Calculated properties

[r2SCAN with HSE06 band edges] Y5Ge3/AlGaAs2 (001) interface (remark: this method failed its lab check): n-SBH = 0.39 eV, p-SBH = 1.35 eV
[HSE06+SOC] Al0.1875Ga0.8125As/GaAs0.1875P0.8125 heterojunction, strained to AlP0.8125Sb0.1875 (001): band offset CBM(second layer) − CBM(first layer) = -0.014 eV, band offset VBM(first layer) − VBM(second layer) = 0.224 eV, calculated E_g(first layer) = 1.589 eV, calculated E_g(second layer) = 1.800 eV